When the reaction Mo(CH2CHCH2)Cp(CO)2* → Mo(CH2CHCH2)Cp(CO)* + CO* on Mo(110) precovered with 4.6 H per nm² (periodic surface cell of 1.75 square nanometres) is calculated with rev-vdW-DF2, the d(Mo–C) at the transition state for the bond being cleaved is 2.86 angstrom, the magnitude of the TS imaginary frequency with the slab atoms held fixed is 126 cm⁻¹, the net adsorbate charge at the transition state from Bader analysis is -2.68 e and the zero-point energy contribution to the forward activation barrier is 0.00 eV.
We ran rev-vdW-DF2 on the surface reaction Mo(NH2)(CO)4(ads) → Mo(NH2)(CO)3(ads) + CO(ads) on Mo/N-terminated β-Mo2N(001) and found that its d(Mo–C) at the transition state for the bond being cleaved is 2.96 angstrom, its magnitude of the TS imaginary frequency with the slab atoms held fixed is 78 cm⁻¹, its net adsorbate charge at the transition state from Bader analysis is -1.72 e and its zero-point energy contribution to the forward activation barrier is -0.02 eV.